Relaxed structures from a DFT study of the gas-phase ligand exchange HfF4 + In(CH3)3 → Hf(CH3)F3 + In(CH3)2F

They can include metastable forms and fragments. Learned potentials proposed many of the starting structures.

The products' complex (3 C, 4 F, 9 H, 1 Hf and 1 In atoms, singlet), relaxed in ωB97X-D3(BJ):
18
pbc="F F F"
Hf 1.252 1.468 -0.525
F 1.217 3.323 -0.028
F 0.482 -0.329 -1.276
F -0.66 1.307 0.274
F 2.227 1.664 -2.164
In -1.389 -0.718 -0.207
C -2.836 -0.321 -1.686
H -2.329 -0.221 -2.657
H -3.592 -1.115 -1.755
H -3.339 0.63 -1.452
C -0.669 -1.779 1.467
H -0.856 -2.859 1.379
H 0.414 -1.609 1.547
H -1.153 -1.412 2.385
C 2.623 0.605 0.969
H 3.529 1.226 1.077
H 2.94 -0.414 0.689
H 2.139 0.554 1.962

An intermediate (3 C, 4 F, 9 H, 1 Hf and 1 In atoms, singlet), relaxed in ωB97X-D3(BJ):
18
pbc="F F F"
Hf 0.758 -0.213 2.129
F 1.71 0.896 3.36
F 0.02 1.405 1.203
F -0.367 -1.136 3.367
F 2.268 -1.213 1.503
In -0.226 0.4 -0.839
C -0.586 -1.476 0.411
H -0.844 -1.982 -0.537
H 0.103 -2.213 0.866
H -1.522 -1.469 0.994
C -2.147 1.013 -1.508
H -2.777 1.24 -0.635
H -2.629 0.205 -2.079
H -2.094 1.906 -2.147
C 1.807 0.631 -1.435
H 2.497 0.309 -0.642
H 2.013 0.016 -2.325
H 2.017 1.681 -1.686

The reactants' complex (3 C, 4 F, 9 H, 1 Hf and 1 In atoms, singlet), relaxed in ωB97X-D3(BJ):
18
pbc="F F F"
Hf 0.151 1.839 -0.971
F 1.578 3.097 -0.795
F -0.297 1.607 1.002
F 0.594 0.948 -2.618
F -1.297 2.972 -1.489
In -0.093 -0.634 0.593
C 1.914 -0.114 -0.142
H 2.163 -0.774 -0.987
H 2.298 0.888 -0.411
H 2.544 -0.393 0.717
C -0.481 -1.911 2.234
H 0.424 -2.067 2.839
H -0.844 -2.888 1.882
H -1.259 -1.463 2.869
C -1.593 -0.262 -0.983
H -1.375 -0.924 -1.835
H -2.507 -0.624 -0.486
H -1.919 0.701 -1.417
